First-principles data

We ran rev-vdW-DF2 on the reaction AlI3* → AlI2* + I* on Al-terminated θ-CuAl2(001) precovered with 2.2 Me-amd per nm² (1.83 nm² cell, Me-amd: N,N'-dimethylacetamidinate) (remark: this method missed its lab check on clean surfaces' barriers; the layer has a lower arrangement that the search missed; the layer rearranges into a higher form than its reference, and a lower one may exist; the clean surface's value is doubtful; the clean surface's cell may differ in width) and found that its ΔETS relative to the clean surface (gas-phase reference for both) is -0.06 eV.
We ran r2SCAN+rVV10//rev-vdW-DF2 on NH3* → NH2* + H* on acac-precovered Rh(211) (1.7 acac/nm²) (1.78 nm² cell, acac: acetylacetonate) (remark: the same calculation in rev-vdW-DF2 missed its lab check on clean surfaces' barriers; the slab's lower magnetic state isn't used; the clean surface's cell may differ in width) and found that its ΔETS relative to the clean surface (gas-phase reference for both) is 0.09 eV.
When the Cl dissociation step Mo((CH3)3CN)2Cl2* → Mo((CH3)3CN)2Cl* + Cl* on molybdenum(110) at an Al precoverage of 14.3 nm⁻² (in-plane cell area 1.75 nm²) is calculated with rev-vdW-DF2 (remark: this method missed its lab check on clean surfaces' barriers; the clean surface's value is doubtful), the ΔETS relative to the clean surface (gas-phase reference for both) is 2.91 eV.
We ran optB88-vdW//rev-vdW-DF2 on the reaction Ru(cymene)(chd)* → Ru(chd)* + cymene* on Ru(10-15) precovered with 0.6 cymene per nm² (1.69 nm² cell, chd: 1,3-cyclohexadiene, cymene: p-cymene) (remark: the same calculation in rev-vdW-DF2 missed its lab check on clean surfaces' barriers; the barrier may be far too high, as the path may not begin at the reactant's lowest pose; the search may have missed a lower arrangement of the layer; the clean surface was searched harder than the layer) and found that its ΔETS relative to the clean surface (gas-phase reference for both) is 0.51 eV.
When the reaction IrCp(CO)2* → Ir(cyclo[CCHCHCHCH])(CO)2* + H* on Ir(111) precovered with 7.4 O per nm² (in-plane cell area 1.61 nm²) is calculated with optB88-vdW//rev-vdW-DF2 (remark: the same calculation in rev-vdW-DF2 missed its lab check on clean surfaces' barriers; the barrier may be far too high, as the path may not begin at the reactant's lowest pose; it binds differently on the clean surface), the ΔETS relative to the clean surface (gas-phase reference for both) is 2.08 eV.
We ran r2SCAN+rVV10//rev-vdW-DF2 on F transfer to the surface (MoF6* → MoF5* + F*) on the Si-terminated Mo3Si(110) slab with a preadsorbed I layer of 5.2 atoms nm⁻² (in-plane cell area 1.35 nm²) (remark: the same calculation in rev-vdW-DF2 missed its lab check on clean surfaces' barriers; it binds differently on the clean surface) and found that its ΔETS relative to the clean surface (gas-phase reference for both) is -0.09 eV.
When the reaction AlH3(N(CH3)3)* → AlH2(N(CH3)3)* + H* on Al-terminated RuAl(100) precovered with 3.1 (Cp) per nm² (in-plane cell area 1.61 nm²) is calculated with optB88-vdW//rev-vdW-DF2 (remark: the same calculation in rev-vdW-DF2 missed its lab check on clean surfaces' barriers; the clean surface's cell may differ in width), the ΔETS relative to the clean surface (gas-phase reference for both) is 1.15 eV.
We ran rev-vdW-DF2 on the reaction Ti(CH3)Cl3* → TiCl3* + CH3* on Al-terminated γ-TiAl(110) precovered with 6.6 C2H5 per nm² (in-plane cell area 1.37 nm²) (remark: this method missed its lab check on clean surfaces' barriers; the barrier may be far too high, as the path may not begin at the reactant's lowest pose; the surface itself rearranges; the layer rearranges into a higher form than its reference, and a lower one may exist; may include a further rebuilding of the surface; it binds differently on the clean surface) and found that its ΔETS relative to the clean surface (gas-phase reference for both) is 4.19 eV.
We ran r2SCAN+rVV10//rev-vdW-DF2 on the reaction SiH2Cl2* → SiH2Cl* + Cl* on Si-terminated C54-TiSi2(111) precovered with 1.7 C6H6 per nm² (1.82 nm² cell) (remark: the same calculation in rev-vdW-DF2 missed its lab check on clean surfaces' barriers; the saddle has no imaginary mode on a rigid slab; the clean surface's value is doubtful; the clean surface's cell may differ in width) and found that its ΔETS relative to the clean surface (gas-phase reference for both) is -0.07 eV.
We ran optB88-vdW//rev-vdW-DF2 on the reaction SiH3CH3* → CH3* + SiH3* on Ru/Si-terminated CsCl-type RuSi(110) precovered with 13.4 O per nm² (in-plane cell area 0.97 nm²) (remark: the same calculation in rev-vdW-DF2 missed its lab check on clean surfaces' barriers; the layer has a lower arrangement that the search missed; the surface itself rearranges; counts from the reactant's rearranged layer; the top may be too high, as its layer is in a higher form than the reactant's; may include a further rebuilding of the surface; it binds differently on the clean surface) and found that its ΔETS relative to the clean surface (gas-phase reference for both) is 3.61 eV.
We ran RPBE//rev-vdW-DF2 on H transfer to the surface (SiH3CH3* → SiH2CH3* + H*) on the Si-terminated NiSi2(111) slab with a preadsorbed Ni layer of 15.6 atoms nm⁻² (in-plane cell area 1.15 nm²) (remark: it binds differently on the clean surface; the top lies below the separated reactants or products) and found that its ΔETS relative to the clean surface (gas-phase reference for both) is -1.80 eV.
We ran r2SCAN+rVV10//rev-vdW-DF2 on the reaction Ni(tmeda)Cl2* → Ni(tmeda)Cl* + Cl* on Ni/Si-terminated NiSi(111) precovered with 2.6 H per nm² (1.54 nm² cell, tmeda: tetramethylethylenediamine) (remark: the same calculation in rev-vdW-DF2 missed its lab check on clean surfaces' barriers; may be bound too weakly, as this method favours another spin; it binds differently on the clean surface) and found that its ΔETS relative to the clean surface (gas-phase reference for both) is 0.48 eV.
We ran rev-vdW-DF2 on I transfer to the surface (SiH2I2* → SiH2I* + I*) on the Si-terminated TaSi2(10-12) slab with a preadsorbed Br layer of 7.9 atoms nm⁻² (in-plane cell area 1.53 nm²) (remark: this method missed its lab check on clean surfaces' barriers; the layer has a lower arrangement that the search missed; the surface itself rearranges; the layer rearranges into a higher form than its reference, and a lower one may exist; may include a further rebuilding of the surface; only an estimate, as no saddle converged; it binds differently on the clean surface) and found that its ΔETS relative to the clean surface (gas-phase reference for both) is 3.09 eV.
When SiH3N(CH3)2* → SiH2N(CH3)2* + H* on Si-terminated tetragonal WSi2(112) with 14.5 preadsorbed Si atoms/nm² (in-plane cell area 1.24 nm²) is calculated with r2SCAN+rVV10//rev-vdW-DF2 (remark: the same calculation in rev-vdW-DF2 missed its lab check on clean surfaces' barriers; the search may have missed a lower arrangement of the layer; it binds differently on the clean surface), the ΔETS relative to the clean surface (gas-phase reference for both) is 0.57 eV.
When the reaction Si2H6* → 2 SiH3* on Si-terminated tetragonal MoSi2(112) precovered with 1.8 C6H6 per nm² (1.65 nm² cell) is calculated with optB88-vdW//rev-vdW-DF2 (remark: the same calculation in rev-vdW-DF2 missed its lab check on clean surfaces' barriers; the clean surface's cell may differ in width), the ΔETS relative to the clean surface (gas-phase reference for both) is 0.23 eV.
We ran rev-vdW-DF2 on Ni(CH2CHCH2)2* dissociation to Ni(CH2CHCH2)* + CH2CHCH2* on Ni-precovered NiAl(110) (Al/Ni termination, 22.4 Ni adatoms nm⁻²) (in-plane cell area 0.94 nm²) (remark: this method missed its lab check on clean surfaces' barriers; the barrier may be too high, as the path starts above the reactants' lowest state; the saddle has no imaginary mode on a rigid slab; the surface itself rearranges; the layer rearranges into a higher form than its reference, and a lower one may exist; the saddle is mainly another motion than the bond's breaking; it binds differently on the clean surface) and found that its ΔETS relative to the clean surface (gas-phase reference for both) is -2.12 eV.